DFT results

PBE run on zirconium vanadium nitride ZrVN2 (space group P4/mmm) finished: electronic density of states near the Fermi level (within about 0.2 eV) = 0.708 states/eV per atom, mean Fermi velocity ⟨vF⟩ = 3.870 10⁵ m/s
PBEsol run on ordered In0.4Ga0.6Sb (space group R3m) finished: electronic density of states near the Fermi level (within about 0.2 eV) = 0.035 states/eV per atom
PBEsol run on Ga2In3AsSb4 (space group R3m), -2.4% biaxial (0001) strain at constant perpendicular cell length finished: electronic density of states near the Fermi level (within about 0.2 eV) = 0.070 states/eV per atom, E_strain = 13.21 meV/atom, half-trace of the in-plane stress tensor (compression negative) = -2.932 GPa
PBE run on FeSrNO2 (space group P4/mmm) finished: electronic density of states near the Fermi level (within about 0.2 eV) = 0.450 states/eV per atom, electron spin polarization in an energy window around EF = -8.16 %, maximum local spin moment = 2.069 μ_B
revPBE run on fluorite-type CoSi2, ε_biax = -0.5% in the (001) plane finished: electronic density of states near the Fermi level (within about 0.2 eV) = 0.352 states/eV per atom, mean Fermi velocity ⟨vF⟩ = 7.361 10⁵ m/s, E_strain = 0.411 meV/atom, half-trace of the in-plane stress tensor (compression negative) = -1.016 GPa
PBEsol run on Hf2Mo3C5 (space group R-3m), +2% biaxial strain in the (0001) plane finished: electronic density of states near the Fermi level (within about 0.2 eV) = 0.467 states/eV per atom, E_strain = 13.29 meV/atom, half-trace of the in-plane stress tensor (compression negative) = 5.515 GPa
vdW-DF-cx run on silver indium telluride AgInTe2 (space group R3m) finished: electronic density of states near the Fermi level (within about 0.2 eV) = 0.186 states/eV per atom, mean Fermi velocity ⟨vF⟩ = 3.521 10⁵ m/s
LDA run on PbSi2 (space group P3m1) finished: electronic density of states near the Fermi level (within about 0.2 eV) = 0.110 states/eV per atom
PBE run on intermetallic TaW (space group Cmmm), at the lattice parameters of HfW finished: electronic density of states near the Fermi level (within about 0.2 eV) = 0.866 states/eV per atom, mean Fermi velocity ⟨vF⟩ = 5.589 10⁵ m/s, modulus of rigidity (Hill average) = 52.65 GPa, isotropic Young's modulus in the Voigt–Reuss–Hill (VRH) scheme = 143.8 GPa, isotropic Poisson ratio (VRH) = 0.365, longitudinal acoustic velocity (polycrystalline average) = 3.883 km s⁻¹
PBEsol run on Sn4SiGe3 (space group Cm), +3% biaxial strain in the (001) plane, other dimensions held finished: electronic density of states near the Fermi level (within about 0.2 eV) = 0.124 states/eV per atom, E_strain = 17.72 meV/atom, half-trace of the in-plane stress tensor (compression negative) = 3.296 GPa
PBE run on CoNiB2 (space group Pmn21) finished: electronic density of states near the Fermi level (within about 0.2 eV) = 0.466 states/eV per atom
r2SCAN run on Nb2O3Se (space group P3m1), +3% biaxial strain in the (0001) plane, other dimensions held finished: electronic density of states near the Fermi level (within about 0.2 eV) = 0.976 states/eV per atom
GFN1-xTB (tight binding) run on zirconium tungsten sulfide ZrWS2 (space group Pmm2) (remark: doubtful: it relaxed to a cell whose proportions differ from the given one's by over 8%) finished: electronic density of states near the Fermi level (within about 0.2 eV) = 0.830 states/eV per atom, mean Fermi velocity ⟨vF⟩ = 2.165 10⁵ m/s
r2SCAN+rVV10 run on intermetallic ZrTl (space group P4/nmm), at the lattice parameters of ZrAg finished: electronic density of states near the Fermi level (within about 0.2 eV) = 1.102 states/eV per atom, mean Fermi velocity ⟨vF⟩ = 3.160 10⁵ m/s
SCAN run on VGe3 (space group Pm-3n), +1.6% uniaxial strain along [111] finished: electronic density of states near the Fermi level (within about 0.2 eV) = 0.516 states/eV per atom, electron spin polarization in an energy window around EF = -6.07 %, maximum local spin moment = 1.844 μ_B
PBE run on CsCl-type InSe (remark: doubtful) finished: electronic density of states near the Fermi level (within about 0.2 eV) = 0.428 states/eV per atom